## RuAl (Pm-3m, no. 221), Cr_{Al} center
r²SCAN results
remark: not checked against measurements; it's magnetic in only some functionals; its electronic state is unsure
relative formation energy of Cr (most stable site = 0) under extreme Ru-rich conditions, at which a native defect forms at no energy cost: 0.00 eV
relative formation energy of Cr (most stable site = 0) under extreme Al-rich conditions, at which a native defect forms at no energy cost: 0.68 eV
relative formation energy of Cr (most stable site = 0) at chemical potentials midway between the two limits: 0.00 eV